Simulation summary

At the r2SCAN+rVV10 level, Fr2RbGdCl6 (Fm-3m) shows a net moment of 0.7 μB per atom.